First-principles data

Formula & Space group & Functional & Remark & Result \\
\hline
rhombohedral BaZnSnWO$_6$ & R3m, #160 & DFT (r2SCAN) & with spin-orbit coupling & energy above competing phases 121 meV/atom \\
Sm3BiO3 & P42/mnm & DFT (r2SCAN) & with spin-orbit coupling & energy above competing phases 43 meV/atom \\
monoclinic Ga$_{16}$W$_2$O$_{24}$Se$_3$S & Pm, #6 & HSE06+D3 & - & energy above competing phases 38 meV/atom \\
Pt2ZrSe4 & I41/a & r²SCAN+rVV10 & with spin-orbit coupling & energy above competing phases 100 meV/atom \\
NaLiPbSnBi6 & R3m & r²SCAN+rVV10 & - & energy above competing phases 39 meV/atom; states at Fermi level 0.075 per eV per atom \\
hexagonal Sc$_3$MgB$_8$ & P6/mmm, #191 & DFT (r2SCAN) & - & energy above competing phases 4 meV/atom; cohesive energy 6.00 eV/atom; states at Fermi level 0.21 per eV per atom \\
monoclinic Tl$_4$TiSnO$_6$ & P2$_1$/m, #11 & r²SCAN+U & - & energy above competing phases 39 meV/atom \\
monoclinic SrPbDyTaO$_6$ & P2$_1$/c, #14 & DFT (r2SCAN) & - & energy above competing phases 22 meV/atom \\
VMoTe2Cl6O3F7 & Pm & r²SCAN+rVV10 & - & energy above competing phases 29 meV/atom \\
(NH4)2K10NaZn6RhF28 & P1 & r²SCAN+rVV10 & - & energy above competing phases 36 meV/atom \\
Zr3Ag & Pm-3m & r²SCAN+rVV10 & - & energy above competing phases 136 meV/atom; states at Fermi level 1.53 per eV per atom \\
tetragonal Li$_2$HgSiO$_4$ & I$\bar{4}$2m, #121 & DFT (r2SCAN) & - & energy above competing phases 22 meV/atom \\
rhombohedral Y$_2$Cu$_3$Zn$_8$Al$_6$ & R$\bar{3}$m, #166 & DFT (r2SCAN) & - & energy above competing phases 14 meV/atom; states at Fermi level 0.18 per eV per atom \\
Ga4Si2As2TeSe3 & P3m1 & vdW-DF3-opt2 & - & energy above competing phases 33 meV/atom \\
cubic LiTaCoGa & F$\bar{4}$3m, #216 & r²SCAN+rVV10 & with spin-orbit coupling & energy above competing phases 51 meV/atom \\
orthorhombic Sr$_2$WO$_5$ & P2$_1$2$_1$2$_1$, #19 & r²SCAN+U & - & energy above competing phases 10 meV/atom \\
trigonal BaZn$_2$P$_2$ & P$\bar{3}$m1, #164 & DFT (r2SCAN) & - & energy above competing phases 43 meV/atom \\
monoclinic KNiO$_2$ & C2/m, #12 & r²SCAN+U & - & energy above competing phases 14 meV/atom \\
orthorhombic titanium(III) oxide (Ti$_2$O$_3$) & Pbcn, #60 & r²SCAN+U & - & energy above competing phases 22 meV/atom \\
rhombohedral TlGaO$_2$ & R32, #155 & r²SCAN+rVV10 & - & energy above competing phases -11 meV/atom \\
rhombohedral Ta$_3$Ru$_2$ & R$\bar{3}$m, #166 & DFT (r2SCAN) & - & energy above competing phases 39 meV/atom; states at Fermi level 0.71 per eV per atom \\
trigonal MgIr$_2$Sn$_2$ & P$\bar{3}$m1, #164 & DFT (r2SCAN) & - & energy above competing phases 25 meV/atom \\
monoclinic sodium trisulfide (Na$_2$S$_3$) & C2/c, #15 & r²SCAN+rVV10 & - & energy above competing phases 22 meV/atom \\
orthorhombic PbSn$_3$As$_4$ & Cmmm, #65 & DFT (r2SCAN) & with spin-orbit coupling & energy above competing phases 42 meV/atom \\